DFT results

## VCaB4 (space group No. 191), vanadium-site titanium, 1 in 4
mBEEF results
density of states within about 0.4 eV of the Fermi energy: 0.319 states/eV per atom

## SnZrHf2Se8 (space group No. 10), neutral lithium in an interstitial position, 24-atom cell
HLE17 results
density of states within about 0.4 eV of the Fermi energy: 0.214 states/eV per atom

## Ru3WGe4 (space group No. 146)
SCAN+rVV10 results
density of states within about 0.4 eV of the Fermi energy: 0.581 states/eV per atom

## Pd3AuSn2Sb6 (space group R-3)
MN15-L results
density of states within about 0.4 eV of the Fermi energy: 0.430 states/eV per atom

## AuPt5Ca8 (space group No. 82)
DFT-HSE06 results
density of states within about 0.4 eV of the Fermi energy: 0.337 states/eV per atom

## Al3SrSi (space group No. 107), neutral aluminum vacancy (4-fold site), 45-atom cell
DFT-r2SCAN results
density of states within about 0.4 eV of the Fermi energy: 0.328 states/eV per atom

## ordered HfSSe0.5Te0.5 (space group No. 1), sulfur-site nitrogen (site 2 of 4), 1 in 8
rVV10 results
remark: doubtful: it relaxed to a cell whose proportions differ from the given one's by over 8%
density of states within about 0.4 eV of the Fermi energy: 0.243 states/eV per atom

## AgZr5 (space group No. 123)
DFT-r2SCAN results
density of states within about 0.4 eV of the Fermi energy: 1.035 states/eV per atom

## Al3CuRu (space group No. 107)
MS-B86bl results
density of states within about 0.4 eV of the Fermi energy: 0.281 states/eV per atom

## Ti3CN2 (space group No. 129)
DFT-r2SCAN results
density of states within about 0.4 eV of the Fermi energy: 0.330 states/eV per atom

## ordered In0.875Al0.125 (space group No. 225), indium-site magnesium (next to 12 In), 1 in 28
DFT-HSE06 results
remark: doubtful
density of states within about 0.4 eV of the Fermi energy: 0.510 states/eV per atom

## FeB-type ZrGe, germanium-site antimony, 1 in 16
DFT-PBEsol results
density of states within about 0.4 eV of the Fermi energy: 0.331 states/eV per atom

## ordered In0.2Ga0.8P0.4Sb0.6 (space group No. 160), neutral antimony vacancy (site 1 of 3), 30-atom cell
DFT-HSE06 results
density of states within about 0.4 eV of the Fermi energy: 0.147 states/eV per atom

## Ga5In4Zn (space group No. 1), gallium-site germanium (site 2 of 5), 1 in 15
HISS results
density of states within about 0.4 eV of the Fermi energy: 0.325 states/eV per atom

## Al5CuTi (space group No. 160), aluminum-site tin (site 4 of 5), 1 in 20
DFT-r2SCAN results
density of states within about 0.4 eV of the Fermi energy: 0.558 states/eV per atom

## CoIr7 (space group No. 225)
DFT-PBEsol results
density of states within about 0.4 eV of the Fermi energy: 1.138 states/eV per atom
spin polarization around the Fermi energy: 8.75 %
maximum atom-resolved spin moment: 1.309 Bohr magnetons

## Hf3Rh2Co (space group P4/mmm)
DFT (LDA) results
remark: doubtful: a missing or small moment may come from starting with too little spin, or none
density of states within about 0.4 eV of the Fermi energy: 0.928 states/eV per atom

## AuBe12 (space group No. 139), gold-site palladium, 1 in 4
r²SCAN+SOC results
density of states within about 0.4 eV of the Fermi energy: 0.205 states/eV per atom

## Al15Au32Ge (space group No. 139)
DFT-HSE06 results
density of states within about 0.4 eV of the Fermi energy: 0.206 states/eV per atom

## ordered Zr0.5Ti0.5Si0.5Ge0.5 (space group No. 6), neutral silicon vacancy (next to 2 Ge, 3 Ti and 4 Zr), 32-atom cell
DFT-PBEsol results
density of states within about 0.4 eV of the Fermi energy: 0.532 states/eV per atom

## Mo5W2Nb (space group No. 139), neutral tungsten vacancy, 32-atom cell
HSE12 results
density of states within about 0.4 eV of the Fermi energy: 0.441 states/eV per atom

## ReMo2TaSe8 (space group No. 25), molybdenum-site indium (site 2 of 2), 1 in 4
rVV10 results
density of states within about 0.4 eV of the Fermi energy: 0.549 states/eV per atom
spin polarization around the Fermi energy: -2.67 %
net spin magnetisation per cell: 0.567 Bohr magnetons
maximum atom-resolved spin moment: 0.246 Bohr magnetons

## BaZnGa (space group P63/mmc), Sr substituting for Ba, 1 in 8
HISS results
density of states within about 0.4 eV of the Fermi energy: 0.689 states/eV per atom

## Zn2PdZr2 (space group No. 127)
DFT-PBEsol results
density of states within about 0.4 eV of the Fermi energy: 0.793 states/eV per atom